Simulation summary

cubic MgMnRh2 (space group Fm-3m)
functional: r2SCAN meta-GGA
net magnetic moment: 0.00 μB per atom

hexagonal EuLiSb (space group P63/mmc)
functional: r2SCAN meta-GGA
net magnetic moment: 2.33 μB per atom

orthorhombic O6RbSbW (space group Ima2)
functional: r2SCAN meta-GGA
net magnetic moment: 0.00 μB per atom

(As4S4)2(SCl2) (space group P1)
functional: r²SCAN+D4
net magnetic moment: 0.00 μB per atom

CsTlSn2Te6 (space group P1)
functional: r2SCAN meta-GGA
net magnetic moment: 0.00 μB per atom

monoclinic BaBi2O4 (space group C2/m)
functional: r2SCAN meta-GGA
net magnetic moment: 0.00 μB per atom

trigonal AsLu2Se2Tl (space group P-3m1)
functional: rev-vdW-DF2
net magnetic moment: 0.00 μB per atom

La3Cd2Al7 (space group R-3m)
functional: r2SCAN meta-GGA
net magnetic moment: 0.00 μB per atom

monoclinic CuF6Ni2 (space group C2/m)
functional: DFT (PBE)
net magnetic moment: 0.33 μB per atom

quadruple perovskite CaCu3Fe4O12 (space group Im-3)
functional: r²SCANh
net magnetic moment: 0.65 μB per atom

tetragonal CoFeK2O4 (space group I-4)
functional: r²SCAN+U
net magnetic moment: 0.12 μB per atom

monoclinic MoO7WZn (space group P21/m)
functional: r2SCAN meta-GGA
net magnetic moment: 0.00 μB per atom

monoclinic Li3O8V5 (space group P2/m)
functional: r²SCAN+U
net magnetic moment: 0.12 μB per atom

MnNiBe2 (space group F-43m)
functional: r2SCAN meta-GGA
net magnetic moment: 0.77 μB per atom

monoclinic MnO7SV (space group P21)
functional: r²SCAN+rVV10
remark: the magnetic order is undecided
net magnetic moment: 0.40 μB per atom

layered LiMoO2 (space group R-3m)
functional: r2SCAN meta-GGA
net magnetic moment: 0.00 μB per atom